Simulation summary

NaMoF6 in Fm-3m, (001) surface, 12.6 Å film by hybrid DFT (HSE06) (remark: doubtful) -> conduction band minimum below the vacuum level 5.70 eV
HgGa4As4S (11-20) in R3m, 8.0 Å thick film by AM05 -> conduction band minimum below the vacuum level 3.69 eV
RhNbO4, (001) film, around 13 Å in thickness, indices relative to the ordered structure's axes, outermost O exchanged for Se by HISS+SOC -> conduction band minimum below the vacuum level 5.10 eV
LiVF6 (100) in C2/m, 11.3 Å thick film by hybrid DFT (HSE06) -> conduction band minimum below the vacuum level 6.69 eV
indium(II) selenide, sheet by DFT-PBEsol -> conduction band minimum below the vacuum level 4.33 eV
tellurium(VI) oxide, sheet by HSEsol -> conduction band minimum below the vacuum level 5.87 eV
CsZnAs (010) in C2/m, 4.2 Å thick film by hybrid DFT (HSE06) -> conduction band minimum below the vacuum level 2.52 eV
Cs2PtH4 (100) in P4_2/mnm, 15.2 Å thick film by vdW-DF3-opt1 -> conduction band minimum below the vacuum level 1.58 eV
NaAlI4 in I-4, (100) surface, 7.1 Å film by DFT-PBEsol -> conduction band minimum below the vacuum level 2.59 eV
USbAsO6 in Cm, sheet, 1-layer-thick film by rVV10 (remark: doubtful) -> conduction band minimum below the vacuum level 4.36 eV
dipotassium peroxide (110) in Cmce, 7.2 Å thick film by HISS -> conduction band minimum below the vacuum level 0.66 eV
barium molybdate(VI) in P2_1/m, (001) surface, 22.4 Å thick film by DFT-PBEsol -> conduction band minimum below the vacuum level 1.67 eV
AlB2P2As (100) in I-4m2, 6.9 Å thick film by HSE12 -> conduction band minimum below the vacuum level 4.78 eV
K2LiInAs2 (110) in Cmce, 9.9 Å thick film by PBEsol+D3(BJ) -> conduction band minimum below the vacuum level 2.48 eV
NaSnF2Cl (001) in P2_1/m, 7.7 Å thick film by DFT (LDA) -> conduction band minimum below the vacuum level 2.66 eV
PbGe2Br6, sheet by hybrid DFT (HSE06) -> conduction band minimum below the vacuum level 3.92 eV
Rb2TlBr3 (001) in Immm, 21.5 Å thick film by hybrid DFT (HSE06) -> conduction band minimum below the vacuum level 1.08 eV
CsCo3O6 (010) in C2/m, 8.4 Å thick film by hybrid DFT (HSE06) -> conduction band minimum below the vacuum level 4.71 eV
ScSe2 in P-1, sheet, 3L by HISS+SOC -> conduction band minimum below the vacuum level 4.38 eV
radium oxide (11-20) in P6_3/mmc, 11.6 Å thick film by r2SCAN+SOC -> conduction band minimum below the vacuum level 0.75 eV
Cd2SeTe (100) in Pmn2_1, 8.9 Å thick film by DFT (LDA) -> conduction band minimum below the vacuum level 4.46 eV
Ba2Ag2S2Se (001) in C2/m, 11.9 Å thick film by rev-vdW-DF2 -> conduction band minimum below the vacuum level 3.36 eV
Rb2TeCl2Br4 (101) in I4/m, 12.2 Å thick film by rev-vdW-DF2 -> conduction band minimum below the vacuum level 4.04 eV
CsRbHOCl in Cm, (010) surface, 10.8 Å film by hybrid DFT (HSE06) -> conduction band minimum below the vacuum level 1.66 eV